Relaxed structures from a DFT study of Mo(CH2CHCHCH2)3 adsorbed on Mo(110) precovered with 9.1 NH per nm²

They can include metastable forms and reference structures, such as a clean host or a free molecule. Learned potentials proposed many of the starting structures, and made any amorphous part.

A slab (C12H34Mo101N16, net moment 1 μB), relaxed in rev-vdW-DF2 with the first 50 atoms held:
163
Lattice="13.6343 0 0 -4.5448 12.8545 0 0 0 27.5" pbc="T T F"
Mo 0 0 6
Mo 2.727 0 6
Mo 5.454 0 6
Mo 8.181 0 6
Mo 10.907 0 6
Mo -0.909 2.571 6
Mo 1.818 2.571 6
Mo 4.545 2.571 6
Mo 7.272 2.571 6
Mo 9.998 2.571 6
Mo -1.818 5.142 6
Mo 0.909 5.142 6
Mo 3.636 5.142 6
Mo 6.363 5.142 6
Mo 9.089 5.142 6
Mo -2.727 7.713 6
Mo 0 7.713 6
Mo 2.727 7.713 6
Mo 5.454 7.713 6
Mo 8.181 7.713 6
Mo -3.636 10.284 6
Mo -0.909 10.284 6
Mo 1.818 10.284 6
Mo 4.545 10.284 6
Mo 7.272 10.284 6
Mo 0.909 1.286 8.226
Mo 3.636 1.286 8.226
Mo 6.363 1.286 8.226
Mo 9.089 1.286 8.226
Mo 11.816 1.286 8.226
Mo 0 3.856 8.226
Mo 2.727 3.856 8.226
Mo 5.454 3.856 8.226
Mo 8.181 3.856 8.226
Mo 10.907 3.856 8.226
Mo -0.909 6.427 8.226
Mo 1.818 6.427 8.226
Mo 4.545 6.427 8.226
Mo 7.272 6.427 8.226
Mo 9.999 6.427 8.226
Mo -1.818 8.998 8.226
Mo 0.909 8.998 8.226
Mo 3.636 8.998 8.226
Mo 6.363 8.998 8.226
Mo 9.089 8.998 8.226
Mo -2.727 11.569 8.226
Mo 0 11.569 8.226
Mo 2.727 11.569 8.226
Mo 5.454 11.569 8.226
Mo 8.181 11.569 8.226
Mo -0.84 2.61 10.45
Mo 1.895 2.593 10.434
Mo 4.609 2.594 10.437
Mo 10.038 2.594 10.436
Mo 3.656 5.147 10.448
Mo 6.391 5.131 10.423
Mo -1.8 5.16 10.415
Mo 8.15 7.697 10.444
Mo -0.993 10.271 10.44
Mo 4.445 10.286 10.442
Mo 7.178 10.272 10.438
Mo 9.912 10.289 10.43
Mo 2.711 0.036 10.466
Mo 5.449 0.026 10.472
Mo 8.152 0.011 10.461
Mo 10.874 0.041 10.47
Mo 13.613 0.029 10.453
Mo 7.358 2.575 10.473
Mo 0.926 5.149 10.462
Mo 9.1 5.134 10.484
Mo -0.023 7.708 10.457
Mo 2.697 7.694 10.475
Mo 5.423 7.684 10.473
Mo 10.88 7.702 10.463
Mo 1.734 10.274 10.464
Mo 5.471 3.8 12.516
Mo 12.138 1.317 12.631
Mo 0.135 3.876 12.61
Mo 1.236 1.335 12.698
Mo 3.944 1.268 12.651
Mo 6.666 1.357 12.731
Mo 9.402 1.401 12.716
Mo 2.793 3.833 12.72
Mo 8.312 3.927 12.742
Mo 11.046 3.959 12.684
Mo 4.666 6.394 12.658
Mo 1.944 6.464 12.702
Mo 10.05 6.553 12.668
Mo 6.225 9.126 12.665
Mo 8.916 9.066 12.725
Mo -0.466 11.515 12.681
Mo 2.262 11.544 12.71
Mo -3.212 11.553 12.676
Mo 4.951 11.586 12.709
Mo 7.695 11.592 12.673
Mo 7.303 6.408 12.754
Mo -0.818 6.451 12.766
Mo -1.984 9.037 12.756
Mo 0.754 9.01 12.769
Mo 3.533 9.005 12.77
N 13.553 0.021 13.728
N 10.828 0.055 13.735
N -1.89 12.847 13.739
N 0.825 12.851 13.735
N 8.105 0.06 13.777
N 8.705 7.425 13.939
N 9.77 3.022 13.998
N -1.197 4.745 13.96
N 0.612 7.3 14.002
N 3.388 7.293 13.969
N -2.188 7.354 13.979
N -0.587 9.943 14.01
N 2.163 9.932 14.005
N -3.329 9.977 13.994
N 4.905 9.952 14.007
N 7.581 9.994 13.969
C 1.387 3.046 14.467
H 1.145 1.964 14.675
C 6.021 2.987 14.671
H 5.058 3.565 14.67
C 6.161 6.083 14.716
H 8.135 0.026 14.808
H 10.875 0.07 14.766
C 7.362 5.149 14.843
H 5.139 5.625 14.807
H -1.859 12.818 14.771
H 0.802 12.83 14.768
H 8.986 12.85 14.759
H 9.891 3.038 15.019
H 0.566 3.597 14.958
H -1.22 4.799 14.987
H 3.346 7.321 14.996
H -2.272 7.389 15.001
H 0.606 7.369 15.027
H 8.702 7.493 14.966
H -0.634 9.942 15.037
H 2.128 9.935 15.032
H 4.94 9.935 15.034
H -3.387 9.959 15.02
H 7.508 9.994 14.993
C 2.695 3.284 15.138
H 5.838 2.04 15.2
C 7.185 3.723 15.17
H 8.253 5.588 15.294
H 6.236 7.016 15.291
H 3.258 2.373 15.387
H 8.052 3.148 15.48
H 2.394 5.309 15.694
C 2.975 4.402 15.906
Mo 6.092 4.738 16.717
C 3.895 4.418 17.026
H 3.945 3.427 17.509
H 3.625 5.189 17.762
H 6.996 7.307 17.771
C 7.168 6.238 17.931
H 7.121 2.341 18.041
H 8.233 5.975 17.975
C 7.235 3.428 18.099
H 8.283 3.751 18.079
C 6.24 5.558 18.797
C 6.281 4.148 18.887
H 5.395 6.091 19.243
H 5.464 3.631 19.4

A slab (C12H34Mo101N16), relaxed in rev-vdW-DF2 with the first 50 atoms held:
163
Lattice="13.6343 0 0 -4.5448 12.8545 0 0 0 27.5" pbc="T T F"
Mo 0 0 6
Mo 2.727 0 6
Mo 5.454 0 6
Mo 8.181 0 6
Mo 10.907 0 6
Mo -0.909 2.571 6
Mo 1.818 2.571 6
Mo 4.545 2.571 6
Mo 7.272 2.571 6
Mo 9.998 2.571 6
Mo -1.818 5.142 6
Mo 0.909 5.142 6
Mo 3.636 5.142 6
Mo 6.363 5.142 6
Mo 9.089 5.142 6
Mo -2.727 7.713 6
Mo 0 7.713 6
Mo 2.727 7.713 6
Mo 5.454 7.713 6
Mo 8.181 7.713 6
Mo -3.636 10.284 6
Mo -0.909 10.284 6
Mo 1.818 10.284 6
Mo 4.545 10.284 6
Mo 7.272 10.284 6
Mo 0.909 1.286 8.226
Mo 3.636 1.286 8.226
Mo 6.363 1.286 8.226
Mo 9.089 1.286 8.226
Mo 11.816 1.286 8.226
Mo 0 3.856 8.226
Mo 2.727 3.856 8.226
Mo 5.454 3.856 8.226
Mo 8.181 3.856 8.226
Mo 10.907 3.856 8.226
Mo -0.909 6.427 8.226
Mo 1.818 6.427 8.226
Mo 4.545 6.427 8.226
Mo 7.272 6.427 8.226
Mo 9.999 6.427 8.226
Mo -1.818 8.998 8.226
Mo 0.909 8.998 8.226
Mo 3.636 8.998 8.226
Mo 6.363 8.998 8.226
Mo 9.089 8.998 8.226
Mo -2.727 11.569 8.226
Mo 0 11.569 8.226
Mo 2.727 11.569 8.226
Mo 5.454 11.569 8.226
Mo 8.181 11.569 8.226
Mo 1.722 2.56 10.446
Mo 4.468 2.552 10.441
Mo 7.214 2.567 10.425
Mo 2.813 7.72 10.434
Mo -3.598 10.282 10.446
Mo -0.868 10.273 10.422
Mo 1.835 10.303 10.417
Mo 4.535 10.287 10.432
Mo 0.901 12.841 10.407
Mo 9.916 2.555 10.472
Mo 12.646 2.556 10.46
Mo 6.35 5.14 10.476
Mo 11.812 5.138 10.459
Mo 0.913 5.157 10.479
Mo 3.634 5.158 10.456
Mo 9.094 5.151 10.462
Mo -2.646 7.717 10.452
Mo 0.07 7.732 10.46
Mo 5.533 7.732 10.453
Mo 8.258 7.733 10.458
Mo 7.267 10.298 10.459
Mo -1.827 12.841 10.468
Mo 3.594 12.849 10.463
Mo 6.32 12.834 10.476
Mo 9.051 12.843 10.472
Mo 3.6 1.285 12.635
Mo 5.054 3.864 12.633
Mo 1.021 8.924 12.575
Mo 3.679 8.994 12.621
Mo -2.682 11.537 12.609
Mo 2.788 11.548 12.616
Mo 6.234 1.266 12.703
Mo 8.925 1.386 12.718
Mo 2.343 3.738 12.705
Mo -0.426 3.784 12.713
Mo 7.748 3.838 12.7
Mo 10.483 3.844 12.71
Mo -0.513 6.431 12.712
Mo 2.188 6.364 12.66
Mo 4.89 6.498 12.7
Mo 7.639 6.482 12.697
Mo 10.405 6.484 12.708
Mo 6.384 9.021 12.66
Mo 9.134 8.984 12.694
Mo 0.015 11.521 12.704
Mo 5.469 11.615 12.701
Mo 8.245 11.604 12.688
Mo 0.827 1.254 12.785
Mo 11.67 1.314 12.775
Mo -1.7 9 12.787
N 3.624 5.118 13.72
N 6.327 5.166 13.73
N 0.91 5.084 13.754
N 11.799 5.141 13.775
N 9.055 5.181 13.756
N 4.912 0.292 13.981
N 2.308 2.124 14.006
N -0.529 2.184 14.036
N 7.513 2.213 14.029
N 10.313 2.227 14.023
N -0.246 8.068 13.99
N 7.736 8.14 13.963
N 10.485 8.134 14.008
N -1.399 10.702 13.99
N -3.929 12.377 13.971
N 6.894 12.445 13.97
C 4.819 8.36 14.458
C 3.036 10.293 14.682
H 0.946 5.091 14.784
H 3.628 5.095 14.753
H 6.305 5.125 14.761
H 11.788 5.14 14.805
H 9.05 5.182 14.788
H 5.717 8.943 14.77
H 1.953 10.444 14.796
C 3.898 11.472 14.781
H 4.968 7.327 14.853
H 4.991 11.312 14.878
H 4.86 0.291 15.006
H 2.308 2.112 15.034
H 10.25 2.215 15.048
H -0.177 8.13 15.013
H 10.46 8.143 15.035
H 7.787 8.178 14.989
C 3.553 8.937 15.003
H -1.432 10.757 15.015
H -3.951 12.356 14.996
H 6.893 12.495 14.996
H -0.573 2.157 15.062
H 7.513 2.235 15.057
H 3.516 12.429 15.134
H 2.773 8.195 15.207
H 0.854 9.734 16.263
H 1.6 12.152 16.435
H 6.6 10.799 16.599
H 6.155 9.031 16.797
Mo 3.597 10.261 16.928
C 5.919 10.071 17.049
H 8.315 0.411 17.181
C 1.391 9.537 17.2
C 2.136 11.829 17.338
H 4.741 7.79 17.571
H 1.171 8.566 17.651
C 3.369 12.415 17.741
C 1.733 10.632 18.034
C 3.989 8.387 18.101
C 5.395 10.361 18.34
H 3.151 7.795 18.475
H 3.634 12.411 18.802
C 4.416 9.502 18.895
H 5.653 11.282 18.866
H 1.814 10.55 19.122
H 3.95 9.755 19.85

A slab (C12H34Mo101N16), relaxed in rev-vdW-DF2 with the first 50 atoms held:
163
Lattice="13.6343 0 0 -4.5448 12.8545 0 0 0 27.5" pbc="T T F"
Mo 0 0 6
Mo 2.727 0 6
Mo 5.454 0 6
Mo 8.181 0 6
Mo 10.907 0 6
Mo -0.909 2.571 6
Mo 1.818 2.571 6
Mo 4.545 2.571 6
Mo 7.272 2.571 6
Mo 9.998 2.571 6
Mo -1.818 5.142 6
Mo 0.909 5.142 6
Mo 3.636 5.142 6
Mo 6.363 5.142 6
Mo 9.089 5.142 6
Mo -2.727 7.713 6
Mo 0 7.713 6
Mo 2.727 7.713 6
Mo 5.454 7.713 6
Mo 8.181 7.713 6
Mo -3.636 10.284 6
Mo -0.909 10.284 6
Mo 1.818 10.284 6
Mo 4.545 10.284 6
Mo 7.272 10.284 6
Mo 0.909 1.286 8.226
Mo 3.636 1.286 8.226
Mo 6.363 1.286 8.226
Mo 9.089 1.286 8.226
Mo 11.816 1.286 8.226
Mo 0 3.856 8.226
Mo 2.727 3.856 8.226
Mo 5.454 3.856 8.226
Mo 8.181 3.856 8.226
Mo 10.907 3.856 8.226
Mo -0.909 6.427 8.226
Mo 1.818 6.427 8.226
Mo 4.545 6.427 8.226
Mo 7.272 6.427 8.226
Mo 9.999 6.427 8.226
Mo -1.818 8.998 8.226
Mo 0.909 8.998 8.226
Mo 3.636 8.998 8.226
Mo 6.363 8.998 8.226
Mo 9.089 8.998 8.226
Mo -2.727 11.569 8.226
Mo 0 11.569 8.226
Mo 2.727 11.569 8.226
Mo 5.454 11.569 8.226
Mo 8.181 11.569 8.226
Mo 4.527 2.558 10.437
Mo 7.264 2.567 10.416
Mo 9.976 2.566 10.443
Mo 3.539 5.132 10.425
Mo 6.287 5.125 10.447
Mo 9.012 5.145 10.436
Mo 5.455 7.724 10.438
Mo 1.872 10.306 10.426
Mo 0.949 12.838 10.418
Mo 0.018 0.015 10.461
Mo 2.755 0.008 10.476
Mo 8.194 0.029 10.457
Mo 10.922 0.005 10.464
Mo 1.773 2.547 10.456
Mo 12.703 2.529 10.498
Mo 0.817 5.116 10.465
Mo 11.737 5.124 10.457
Mo -0.021 7.712 10.45
Mo 2.722 7.733 10.461
Mo 8.178 7.741 10.47
Mo 10.901 7.723 10.454
Mo -3.558 10.31 10.463
Mo -0.841 10.292 10.455
Mo 4.623 10.31 10.453
Mo 7.348 10.323 10.463
Mo 3.725 1.312 12.572
Mo 4.003 8.967 12.639
Mo 6.374 1.311 12.673
Mo 9.111 1.279 12.696
Mo 11.892 1.287 12.71
Mo 2.619 3.869 12.735
Mo 5.363 3.936 12.661
Mo 10.815 3.952 12.686
Mo -1.352 6.433 12.691
Mo 1.368 6.388 12.7
Mo 4.096 6.376 12.668
Mo 6.841 6.422 12.677
Mo 9.548 6.397 12.694
Mo 1.286 9.029 12.671
Mo 6.704 9.048 12.686
Mo 9.467 9.003 12.669
Mo -1.456 9.072 12.696
Mo 2.874 11.513 12.664
Mo -2.69 11.591 12.736
Mo 5.483 11.565 12.716
Mo 8.237 11.591 12.718
Mo 0.986 1.275 12.843
Mo 8.063 3.848 12.756
Mo -0.127 3.903 12.788
Mo 0.126 11.587 12.769
H 10.532 2.288 13.591
N 2.699 7.699 13.72
N 5.405 7.707 13.73
N 8.143 7.738 13.741
N 10.865 7.741 13.742
N -0.034 7.744 13.754
N 2.548 2.228 13.932
N 4.985 0.443 13.97
N 7.731 2.183 13.972
N -1.478 4.838 14.018
N 1.285 4.806 14.025
N 4.028 4.769 13.966
N 6.714 4.808 13.977
N 9.451 4.79 13.987
N 1.504 10.607 13.979
N 6.806 10.628 13.976
N -1.298 10.692 13.989
C -0.52 1.833 14.41
C 9.525 0.248 14.545
C -3.94 11.356 14.561
C 4.187 11.879 14.552
H 3.1 12.229 14.554
C -3.279 12.666 14.73
H -0.584 2.864 14.838
H 2.743 7.707 14.75
H 5.386 7.704 14.762
H 8.159 7.732 14.772
H 10.858 7.729 14.774
H -0.022 7.751 14.784
H 8.601 11.492 14.787
H 4.973 0.484 14.996
H 2.619 2.223 14.954
H 7.755 2.188 14.999
H -1.557 4.847 15.044
H 4.034 4.779 14.993
H 6.616 4.767 14.998
H 9.445 4.792 15.014
H 1.595 10.638 15.003
H -1.269 10.694 15.018
H 6.807 10.735 15.002
H 1.265 4.785 15.052
C 0.495 1.029 15.187
H -3.6 10.513 15.18
H -2.302 12.652 15.23
H 10.534 2.818 15.36
H 4.298 11.187 15.41
C 9.926 0.767 15.82
H 1.118 1.644 15.848
Mo 12.194 0.718 16.141
C 10.444 2.066 16.146
H 7.053 11.977 16.295
H 9.497 0.214 16.668
H 10.151 2.48 17.116
H 9.318 11.415 17.294
C 9.047 12.437 17.569
H 0.816 0.211 17.823
C 12.748 2.099 17.793
H 12.333 3.11 17.754
H 0.192 2.081 18
C 7.822 12.62 18.283
C 11.915 1.084 18.393
H 7.193 11.79 18.612
H 10.933 1.3 18.82

A slab (C12H34Mo101N16), relaxed in rev-vdW-DF2 with the first 50 atoms held:
163
Lattice="13.6343 0 0 -4.5448 12.8545 0 0 0 27.5" pbc="T T F"
Mo 0 0 6
Mo 2.727 0 6
Mo 5.454 0 6
Mo 8.181 0 6
Mo 10.907 0 6
Mo -0.909 2.571 6
Mo 1.818 2.571 6
Mo 4.545 2.571 6
Mo 7.272 2.571 6
Mo 9.998 2.571 6
Mo -1.818 5.142 6
Mo 0.909 5.142 6
Mo 3.636 5.142 6
Mo 6.363 5.142 6
Mo 9.089 5.142 6
Mo -2.727 7.713 6
Mo 0 7.713 6
Mo 2.727 7.713 6
Mo 5.454 7.713 6
Mo 8.181 7.713 6
Mo -3.636 10.284 6
Mo -0.909 10.284 6
Mo 1.818 10.284 6
Mo 4.545 10.284 6
Mo 7.272 10.284 6
Mo 0.909 1.286 8.226
Mo 3.636 1.286 8.226
Mo 6.363 1.286 8.226
Mo 9.089 1.286 8.226
Mo 11.816 1.286 8.226
Mo 0 3.856 8.226
Mo 2.727 3.856 8.226
Mo 5.454 3.856 8.226
Mo 8.181 3.856 8.226
Mo 10.907 3.856 8.226
Mo -0.909 6.427 8.226
Mo 1.818 6.427 8.226
Mo 4.545 6.427 8.226
Mo 7.272 6.427 8.226
Mo 9.999 6.427 8.226
Mo -1.818 8.998 8.226
Mo 0.909 8.998 8.226
Mo 3.636 8.998 8.226
Mo 6.363 8.998 8.226
Mo 9.089 8.998 8.226
Mo -2.727 11.569 8.226
Mo 0 11.569 8.226
Mo 2.727 11.569 8.226
Mo 5.454 11.569 8.226
Mo 8.181 11.569 8.226
Mo -0.905 2.561 10.448
Mo 7.284 2.562 10.446
Mo 2.773 7.728 10.436
Mo 8.206 7.71 10.432
Mo 1.799 10.288 10.444
Mo 4.516 10.273 10.44
Mo 9.969 10.28 10.388
Mo -1.871 12.839 10.415
Mo 10.011 2.544 10.476
Mo 1.825 2.55 10.466
Mo 4.572 2.565 10.458
Mo -1.724 5.15 10.453
Mo 0.999 5.169 10.457
Mo 3.73 5.152 10.457
Mo 6.446 5.151 10.455
Mo 9.177 5.159 10.457
Mo -2.697 7.722 10.454
Mo 0.034 7.741 10.472
Mo 5.486 7.721 10.464
Mo -0.949 10.279 10.458
Mo 7.252 10.267 10.487
Mo 0.841 12.835 10.463
Mo 3.561 12.829 10.462
Mo 6.286 12.826 10.46
Mo 9.017 12.826 10.453
Mo 0.559 1.284 12.645
Mo 0.858 8.93 12.605
Mo -1.892 8.992 12.598
Mo 3.56 8.952 12.632
Mo 3.255 1.226 12.686
Mo 6.04 1.216 12.698
Mo 11.478 1.196 12.716
Mo 8.738 1.301 12.659
Mo 0.425 3.882 12.68
Mo 3.185 3.869 12.697
Mo 5.897 3.864 12.688
Mo 8.621 3.887 12.688
Mo 11.36 3.872 12.702
Mo 1.926 6.352 12.695
Mo 10.122 6.367 12.712
Mo 9.085 8.935 12.676
Mo 6.282 8.962 12.655
Mo -2.81 11.54 12.697
Mo 2.712 11.536 12.729
Mo 5.384 11.529 12.716
Mo -0.088 11.602 12.698
Mo 8.146 11.551 12.654
Mo -0.817 6.427 12.782
Mo 4.635 6.388 12.775
Mo 7.385 6.415 12.774
N -0.863 2.549 13.741
N 4.584 2.528 13.746
N 1.857 2.557 13.728
N 7.321 2.556 13.747
N 10.044 2.554 13.752
N 7.683 8.126 13.947
N -0.564 8.192 13.945
N 0.557 5.492 13.986
N 3.244 5.483 14.017
N 6.005 5.454 14.017
N 8.749 5.488 13.99
N 11.439 5.498 14.026
N 9.505 10.558 13.966
N -1.49 12.444 14.011
N 1.318 12.445 13.978
N 6.812 12.409 14.001
C 4.758 8.318 14.436
H 5.653 8.95 14.683
H 1.822 2.54 14.759
H 4.573 2.539 14.778
H -0.848 2.562 14.772
H 7.327 2.573 14.778
H 10 2.563 14.783
C 3.018 10.234 14.777
C 3.942 11.377 14.793
H 4.966 7.322 14.872
H 5.02 11.122 14.892
H 6.053 5.414 15.043
H 0.649 5.452 15.009
H 3.229 5.475 15.045
H 8.835 5.476 15.013
H 7.715 8.146 14.974
H -0.569 8.219 14.971
C 3.518 8.877 15.027
H 1.963 10.398 14.992
H 9.496 10.499 14.99
H -1.482 12.44 15.038
H 6.784 12.38 15.028
H 1.227 12.459 15.002
H 11.419 5.504 15.053
H 3.655 12.329 15.241
H 2.749 8.135 15.261
H 6.799 10.58 16.442
H 6.298 8.826 16.633
H 0.969 9.747 16.591
H 1.806 12.141 16.811
C 6.119 9.868 16.921
Mo 3.795 10.141 17.003
H 8.646 0.267 17.322
H 4.889 7.617 17.463
C 1.599 9.488 17.452
C 2.441 11.741 17.612
H 1.389 8.504 17.88
C 3.734 12.265 17.897
C 4.21 8.222 18.077
C 5.708 10.134 18.258
C 2.07 10.526 18.297
H 3.387 7.647 18.506
H 6.043 11.028 18.788
C 4.749 9.291 18.865
H 4.109 12.224 18.923
H 2.244 10.395 19.369
H 4.375 9.528 19.864

A slab (C12H34Mo101N16), relaxed in rev-vdW-DF2 with the first 50 atoms held:
163
Lattice="13.6343 0 0 -4.5448 12.8545 0 0 0 27.5" pbc="T T F"
Mo 0 0 6
Mo 2.727 0 6
Mo 5.454 0 6
Mo 8.181 0 6
Mo 10.907 0 6
Mo -0.909 2.571 6
Mo 1.818 2.571 6
Mo 4.545 2.571 6
Mo 7.272 2.571 6
Mo 9.998 2.571 6
Mo -1.818 5.142 6
Mo 0.909 5.142 6
Mo 3.636 5.142 6
Mo 6.363 5.142 6
Mo 9.089 5.142 6
Mo -2.727 7.713 6
Mo 0 7.713 6
Mo 2.727 7.713 6
Mo 5.454 7.713 6
Mo 8.181 7.713 6
Mo -3.636 10.284 6
Mo -0.909 10.284 6
Mo 1.818 10.284 6
Mo 4.545 10.284 6
Mo 7.272 10.284 6
Mo 0.909 1.286 8.226
Mo 3.636 1.286 8.226
Mo 6.363 1.286 8.226
Mo 9.089 1.286 8.226
Mo 11.816 1.286 8.226
Mo 0 3.856 8.226
Mo 2.727 3.856 8.226
Mo 5.454 3.856 8.226
Mo 8.181 3.856 8.226
Mo 10.907 3.856 8.226
Mo -0.909 6.427 8.226
Mo 1.818 6.427 8.226
Mo 4.545 6.427 8.226
Mo 7.272 6.427 8.226
Mo 9.999 6.427 8.226
Mo -1.818 8.998 8.226
Mo 0.909 8.998 8.226
Mo 3.636 8.998 8.226
Mo 6.363 8.998 8.226
Mo 9.089 8.998 8.226
Mo -2.727 11.569 8.226
Mo 0 11.569 8.226
Mo 2.727 11.569 8.226
Mo 5.454 11.569 8.226
Mo 8.181 11.569 8.226
Mo 1.739 2.556 10.445
Mo 4.494 2.564 10.427
Mo 8.262 7.719 10.447
Mo -3.616 10.281 10.409
Mo 4.599 10.291 10.424
Mo 7.325 10.286 10.447
Mo -1.839 12.84 10.408
Mo 6.321 12.849 10.438
Mo 8.136 0 10.452
Mo 9.912 2.541 10.466
Mo 7.186 2.558 10.468
Mo 12.636 2.551 10.471
Mo -1.808 5.137 10.459
Mo 0.896 5.145 10.457
Mo 3.634 5.129 10.47
Mo 6.372 5.149 10.462
Mo 9.093 5.148 10.478
Mo -2.648 7.719 10.455
Mo 0.083 7.732 10.461
Mo 2.816 7.748 10.458
Mo 5.543 7.732 10.463
Mo -0.903 10.285 10.453
Mo 1.847 10.307 10.459
Mo 0.861 12.843 10.476
Mo 9.077 12.839 10.482
Mo 2.336 3.871 12.648
Mo -1.759 9.021 12.619
Mo 2.827 11.547 12.593
Mo 0.042 11.602 12.649
Mo 5.467 11.56 12.552
Mo 8.106 11.566 12.598
Mo 0.884 1.29 12.679
Mo 3.488 1.328 12.678
Mo 9.044 1.285 12.736
Mo 11.795 1.266 12.75
Mo -0.358 3.797 12.711
Mo 5.056 3.804 12.697
Mo 7.764 3.796 12.718
Mo 10.512 3.799 12.696
Mo 10.391 6.42 12.671
Mo -0.554 6.476 12.705
Mo 2.212 6.488 12.686
Mo 4.957 6.453 12.699
Mo 7.697 6.458 12.706
Mo 0.944 8.995 12.705
Mo 3.691 9 12.731
Mo 6.432 8.974 12.722
Mo 9.21 8.993 12.713
Mo -2.704 11.539 12.69
Mo 6.244 1.281 12.794
N 9.102 5.115 13.747
N 11.813 5.119 13.747
N 0.91 5.171 13.737
N 3.623 5.16 13.727
N 6.36 5.14 13.761
N 9.46 10.692 13.921
N 1.495 12.348 13.938
N 2.246 0.288 13.985
N 7.683 2.147 14.029
N -0.413 2.158 14.021
N 4.798 2.204 14.028
N 10.434 2.168 13.993
N -0.483 8.145 13.977
N 2.294 8.119 13.982
N 5.051 8.102 13.996
N 7.829 8.111 14.003
H 3.581 5.144 14.758
H 6.35 5.137 14.793
H 9.146 5.134 14.778
H 11.784 5.129 14.779
H 0.934 5.165 14.769
H 9.434 10.682 14.947
H 2.277 0.261 15.01
H -0.462 2.143 15.046
H 10.375 2.215 15.017
H 2.318 8.068 15.008
H 5.107 8.095 15.022
H 7.762 8.14 15.027
H -0.405 8.21 14.997
H 1.483 12.3 14.964
H 7.692 2.142 15.057
H 4.74 2.19 15.054
H -1.786 10.098 15.489
H -2.201 7.596 15.854
H 9.628 7.766 15.867
C 10.531 7.646 16.468
C -1.561 10.243 16.549
H 8.253 9.519 16.579
H -0.523 10.05 16.829
H -3.111 11.761 16.783
H -0.612 7.672 17.088
C -2.327 11.176 17.271
C 8.711 9.857 17.511
H 8.718 10.941 17.641
C 10.448 6.883 17.672
H 9.537 6.373 17.991
C -0.92 7.633 18.134
Mo -2.788 9.075 18.214
C -2.046 6.874 18.513
H 8.247 8.023 18.614
C 8.66 9.033 18.655
C -2.188 11.239 18.68
H -0.264 10.227 18.806
H -0.111 7.756 18.855
C -1.24 10.356 19.28
H -2.833 11.902 19.26
H -2.095 6.385 19.487
C 9.361 9.482 19.828
H 9.331 10.536 20.111
H -1.202 10.313 20.37
H 9.989 7.516 20.471
C 10.245 8.576 20.452
H -2.774 8.915 21.286
